Calculated properties

At the rev-vdW-DF2 level, SiH<sub>2</sub>Cl on Si-terminated TaSi<sub>2</sub>(10-12) with 3.9 preadsorbed N(CH<sub>3</sub>)<sub>2</sub> per nm² (lateral cell area: 1.53 nm²) (remark: the layer rearranges into a higher form than its reference, and a lower one may exist) shows a d<sub>min</sub>(Si–Ta), adsorbate Si to surface Ta of 2.69 Å, a shortest bond from adsorbate Si to surface Si of 2.73 Å, a d<sub>min</sub>(H–Ta), adsorbate H to surface Ta of 1.88 Å, a d<sub>max</sub>(Si-H) within the adsorbate of 1.70 Å and an intramolecular Si–Cl bond length of the adsorbed species of 2.20 Å.